Computed values

* Zn3Li2Na2S5(10-17) slab [R3m, rhombohedral]: DFT-r2SCAN surface energy 0.47 J/m²
* MgSrSi(0 0 1) slab [P4/nmm, tetragonal]: DFT-r2SCAN surface energy 0.45 J/m²
* Nb4FeOs3Sb4 [P-43m], (100) surface, no spin: DFT-r2SCAN surface energy 2.40 J/m²
* Sr2BaGeO5(2 1 1) slab [I4/mcm, tetragonal]: DFT-r2SCAN (remark: perhaps lowered by a distortion) surface energy 1.08 J/m²
* B2 IrLu(1 1 1) slab: DFT-r2SCAN surface energy 2.03 J/m²
* Nb4Os4SnSb3 [P-43m], (111) surface: DFT-r2SCAN surface energy 1.86 J/m²
* Li12Nb4O17(1 1 0) slab [Cm, monoclinic]: DFT-r2SCAN surface energy 0.89 J/m²
* W3TeSe5(2 0 1) slab [Cm, monoclinic]: r²SCAN+rVV10 (remark: may be polar) surface energy 1.02 J/m²
* In26WLiP26(1 1 0) slab [F-43m, cubic]: DFT-r2SCAN surface energy 0.70 J/m²
* WSi [P213], (221) surface: DFT-r2SCAN surface energy 2.57 J/m²
* In3RhO6 [Ia-3], (110) surface: DFT-r2SCAN surface energy 1.47 J/m²
* Al2GaZnSiN5(1 0 1) slab [P21, monoclinic]: DFT-r2SCAN surface energy 1.91 J/m²
* CuBaSi(1 0 1) slab [Pnma, orthorhombic]: DFT-r2SCAN surface energy 0.56 J/m²
* In2CaSe4(0001) slab [R-3m, rhombohedral]: r²SCAN+rVV10 surface energy 0.13 J/m²
* Ge3Se5(10-11) slab [P-3m1, trigonal]: DFT-r2SCAN surface energy 0.14 J/m²
* ReTaO6(10-11) slab [R3, rhombohedral]: DFT-r2SCAN surface energy 0.92 J/m²
* GaK3Sb2(1 4 1) slab [Ibam, orthorhombic]: r²SCAN+rVV10 surface energy 0.30 J/m²
* BeBiB3O7(0 1 0) slab [Pc, monoclinic]: DFT-r2SCAN surface energy 1.06 J/m²
* WNbB(1 0 1) slab [Fmmm, orthorhombic]: DFT-r2SCAN surface energy 3.32 J/m²
* Ga7AgGd8O24(0 1 1) slab [P21/c, monoclinic]: DFT-r2SCAN surface energy 1.35 J/m²
* HfSn2O6 [Cmmm], (100) surface: DFT-r2SCAN surface energy 1.26 J/m²
* La6N2H4As5(0 0 1) slab [C2/m, monoclinic]: r²SCAN+D4 surface energy 0.16 J/m²
* WN2 [Fd-3m], (100) surface: r²SCAN+rVV10 (remark: may be polar) surface energy 2.22 J/m²
* InScO3(01-12) slab [R3c, rhombohedral]: DFT-r2SCAN surface energy 1.34 J/m²
* CdSb2O6 [P-31m], (0001) surface, another cut: DFT-r2SCAN (remark: may be polar) surface energy 1.74 J/m²
* Cd14TiTe16 [P-42m], (110) surface: r²SCAN+rVV10 surface energy 0.41 J/m²
* Bi3NiBa5(11-21) slab [P63/mcm, hexagonal]: DFT-r2SCAN surface energy 0.46 J/m²
* Ni3Mn3As4O16(01-12) slab [R32, rhombohedral]: r²SCAN+U surface energy 0.94 J/m²
* ZrMg3Ca6Li2S12(1 3 1) slab [C2, monoclinic]: r²SCAN+rVV10 surface energy 0.60 J/m²
* OsRe2Nb5(2 1 1) slab [I4/mmm, tetragonal]: DFT-r2SCAN surface energy 3.09 J/m²
* Zn3Pd3IrLi(10-11) slab [R-3m, rhombohedral]: DFT-r2SCAN surface energy 1.56 J/m²
* GaLa3C(0 1 1) slab [Pnma, orthorhombic]: DFT-PBEsol surface energy 0.74 J/m²